Computed values

formula & symmetry & system & functional & result \\
\hline
ScPt₂(001) & I4₁/amd, tetragonal & - & the study of adsorption in the RPA (on RPBE's orbitals and structures) & E(top) − E(best other site) for H in the RPA -0.49 eV \\
Ca₂PdAu(110) & Fm3̄m, cubic & sites: 2 & the study of adsorption in the RPA (on RPBE's orbitals and structures) & E(top) − E(best other site) for H in the RPA 0.19 eV; ΔE_RPA(top − best non-top site) for CO 0.00 eV \\
Pt₂GeSi(001) & P2₁/m, monoclinic & sites: 2 & the study of adsorption in the RPA (on RPBE's orbitals and structures) & E(top) − E(best other site) for H in the RPA -0.30 eV \\